Calculated properties

ZrSe2 (Pbca) by optB86b-vdW -> calculated E_gap 0.65 eV [observed: ZrSe2 (1T, P-3m1): band gap = 1.1 eV]
tetragonal TaMn₂ (I4/mmm, #139) by HSE12+SOC -> calculated E_gap 0.00 eV
hexagonal NiAg₂Sn₂ (P-6m2, #187) by PBEsol+DMFT -> calculated E_gap 0.00 eV
orthorhombic BaCaZnAs₂ (Cmc2₁, #36) by SCAN -> calculated E_gap 0.80 eV
MgYSn2 (P4/mmm), +0.75% shear strain between [001] and [110] by PBEsol -> calculated E_gap 0.00 eV
tetragonal NbAu₂Ag (P4/mmm, #123) by mBEEF -> calculated E_gap 0.00 eV
BaBi2O4 (C2/m), at 1.5 GPa by HSE06+D3(BJ) -> calculated E_gap 3.56 eV
Ga5P3Sb2 (R3m) by HSE06 -> calculated E_gap 0.37 eV